Simulation summary

[GGA-PBEsol] (0001) face of beta-Si3N4 carrying 6.0 NH2 sites and 6.0 NH sites per nm², band of the symmetric N-H stretch of weakly hydrogen-bonded NH2 bonded to Si (2 modes per cell) at the reacting site after the step N-H* + SiPh(OMe)3 → N-SiPh(OMe)2* + MeOH, cell area 1.5 nm² (remark: the product may have lower forms): average interatomic distance in the bonds that stretch = 1.025 Å
[r2SCAN+rVV10] bare Ru(0001), band of the C-O stretch of CO bonded to Ru (mixed with the C-O stretch of CO bonded to W; 2 modes per cell) at the reacting site after the step W(CO)5* → W(CO)4* + CO* (earlier: W(CO)6 dissociates at its bond to CO), 1.0 nm² cell (remark: the product may have lower forms): average interatomic distance in the bonds that stretch = 1.152 Å, longitudinal interatomic force constant (Cartesian IFC) of the bond = 97.3 eV/Å², proportion of the band due to the named motion = 71 %